r²SCAN+SOC run on Ag2TlBiCl6 (space group R3), +2% biaxial strain in the (0001) plane finished: energy relative to the unstrained cell = 1.819 meV/atom, mean in-plane stress, positive in tension = 0.523 GPa
DFT-PBEsol run on ZnO (space group P42/mnm), +2.4% uniaxial strain along [001] finished: energy relative to the unstrained cell = 2.514 meV/atom, uniaxial stress, positive in tension = 2.761 GPa
DFT-r2SCAN run on TaNiGa (space group F-43m), -1% biaxial strain in the (001) plane finished: energy relative to the unstrained cell = 3.247 meV/atom, mean in-plane stress, positive in tension = -3.414 GPa
PET-OMAD-S (machine-learned potential) run on Mg2YSi2 (space group P4/mmm), +0.8% biaxial strain in the (001) plane finished: energy relative to the unstrained cell = 1.246 meV/atom, mean in-plane stress, positive in tension = 1.246 GPa
rVV10 run on MgBiSbF12 (space group P1), +3% biaxial strain in the (001) plane, other dimensions held finished: energy relative to the unstrained cell = 4.589 meV/atom, mean in-plane stress, positive in tension = 1.638 GPa
DFT (LDA) run on InGaS2 (space group P21/m), +1.6% biaxial strain in the (010) plane finished: energy relative to the unstrained cell = 1.716 meV/atom, mean in-plane stress, positive in tension = 0.761 GPa
PET-MAD-S 1.6 (machine-learned potential) run on In2Ga3P2As3 (space group Imm2), +2% biaxial strain in the (001) plane, other dimensions held finished: energy relative to the unstrained cell = 8.283 meV/atom, mean in-plane stress, positive in tension = 2.644 GPa
DFT-r2SCAN run on LaCu2BiO2Se2 (space group P4mm), +1% biaxial strain in the (100) plane finished: energy relative to the unstrained cell = 1.629 meV/atom, mean in-plane stress, positive in tension = 1.449 GPa
WC run on LiSc2TaO6 (space group R3), +2.25% biaxial strain in the (0001) plane, other dimensions held finished: energy relative to the unstrained cell = 12.23 meV/atom, mean in-plane stress, positive in tension = 7.356 GPa
rigid-ion Morse (force field) run on rutile SnO2 (space group P42/mnm), +2.4% biaxial strain in the (110) plane finished: energy relative to the unstrained cell = 20.63 meV/atom, mean in-plane stress, positive in tension = 10.94 GPa
DFT-PBEsol run on MgCd2S3 (space group P-3m1), +3% biaxial strain in the (0001) plane finished: energy relative to the unstrained cell = 14.46 meV/atom, mean in-plane stress, positive in tension = 3.940 GPa
r²SCAN+D4 run on SrZnO2 (space group R-3m), +2% biaxial strain in the (10-10) plane finished: energy relative to the unstrained cell = 6.448 meV/atom, mean in-plane stress, positive in tension = 2.764 GPa
r²SCAN+rVV10 run on Cu2SiS3 (space group Cmc21), -2% uniaxial strain along [100] finished: energy relative to the unstrained cell = 2.372 meV/atom, uniaxial stress, positive in tension = -2.176 GPa
MACE-MPA-0 (machine-learned potential) run on Au3Cu5 (space group Cmmm), +2.4% biaxial strain in the (001) plane, other dimensions held finished: energy relative to the unstrained cell = 13.37 meV/atom, mean in-plane stress, positive in tension = 5.768 GPa
MACE-MPA-0 (machine-learned potential) run on K2RbBiF6 (space group R3), +3% biaxial strain in the (11-20) plane finished: energy relative to the unstrained cell = 3.986 meV/atom, mean in-plane stress, positive in tension = 0.915 GPa
MS-B86bl run on orthorhombic-II HfO2, +2.4% biaxial strain in the (001) plane finished: energy relative to the unstrained cell = 13.38 meV/atom, mean in-plane stress, positive in tension = 8.860 GPa
DFT-PBEsol run on Ga2AlNP2 (space group I-4m2), +1.5% uniaxial strain along [001] finished: energy relative to the unstrained cell = 1.213 meV/atom, uniaxial stress, positive in tension = 1.588 GPa
DFT-PBEsol run on Ta3Mn3Ir3Al2Tl (space group Imm2), -2.25% biaxial strain in the (001) plane, other dimensions held finished: energy relative to the unstrained cell = 26.80 meV/atom, mean in-plane stress, positive in tension = -13.91 GPa
CHGNet 0.3.0+D3(BJ) (machine-learned potential) run on ilmenite-type MgGeO3 (space group R-3), -2% uniaxial strain along [0001] finished: energy relative to the unstrained cell = 2.074 meV/atom, uniaxial stress, positive in tension = -3.391 GPa
DFT-PBEsol run on CuAl3P2Se2 (space group P-4m2), +2% biaxial strain in the (001) plane finished: energy relative to the unstrained cell = 5.218 meV/atom, mean in-plane stress, positive in tension = 1.972 GPa
rSCAN run on half-Heusler TaIrGe, -1% biaxial strain in the (110) plane finished: energy relative to the unstrained cell = 4.309 meV/atom, mean in-plane stress, positive in tension = -3.794 GPa
DFT-PBEsol run on Ba2Zn2AsSbF2 (space group P4mm), -1% uniaxial strain along [100] finished: energy relative to the unstrained cell = 0.321 meV/atom, uniaxial stress, positive in tension = -0.641 GPa
SCAN run on BaSiN2 (space group I-42d), +2.4% biaxial strain in the (110) plane, other dimensions held finished: energy relative to the unstrained cell = 14.77 meV/atom, mean in-plane stress, positive in tension = 6.704 GPa
DFT-r2SCAN run on MgCd5S6 (space group Cm), -1.2% biaxial strain in the (010) plane finished: energy relative to the unstrained cell = 1.969 meV/atom, mean in-plane stress, positive in tension = -1.052 GPa